Simulation summary

Formula & Case & Method & Remark & Ground-state q$_{Bader}$(Ru) [e] & Bader charge on Ru in the core-hole state, including the charge of the hole [e] \\
\hline
Ru(0001), with a quarter layer of O in hcp hollows (2×2) & surface Ru atom (bonded to 9 Ru, and to N of the adsorbate; 1.2 Å below the adsorbate-free surface's top heavy atom; one of 2 alike) beside intact adsorbed 1,3-dimethylimidazol-2-ylidene, coverage 0.99 per nm² & r2SCAN on r2SCAN+rVV10 geometries & a bond of the surface opens & 0.13 & -0.17 \\